Calculated properties

Within PBEsol, TiAlO3 (R-3, rhombohedral) (+1% biaxial strain in the (0001) plane, other dimensions held) is found to have a density of states within about 0.2 eV of the Fermi energy of 0.400 states/eV per atom, a spin polarisation near the Fermi level of 98.52 %, a maximum site-projected spin moment of 0.704 Bohr magnetons, an E_strain of 3.228 meV/atom and a mean biaxial stress (tension positive) of 5.266 GPa.